DFT results

solid Fe(C15H23Si2)2 (C15H23Si2 has SMILES C[Si](C)(C)c1cc([Si](C)(C)C)[c-]2ccccc12), molecular crystal, space group P21/c, 4 formula units per primitive cell; rev-vdW-DF2; mean distance between bonded iron and carbon atoms 2.079 Å; shortest intermolecular C···H distance 2.74 Å; shortest nonbonded H...H distance between molecules 2.21 Å; shortest intermolecular Si···H distance 3.33 Å